Calculated properties

With hybrid DFT (HSE06), we obtain for the complex formed by a vanadium atom occupying a Si lattice site and an Al atom occupying a Si lattice site in 4H-SiC (4H polytype, charge -1, spin 1/2, on the hexagonal site of Si and the quasi-cubic site of Si, about Cs symmetry, nucleus: C with 3 Si at 1.87 Å and 1 V at 1.97 Å, 1.97 Å from the atom with the most spin, mean of 2 alike) a ¹³C hyperfine A-tensor eigenvalue closest to zero of -15.9 MHz, a principal ¹³C hyperfine coupling constant of intermediate magnitude of -18.1 MHz, a largest-magnitude principal value of the ¹³C hyperfine tensor of -19.4 MHz and a core spin-polarisation contribution to the ¹³C Fermi contact term of 3.32 MHz.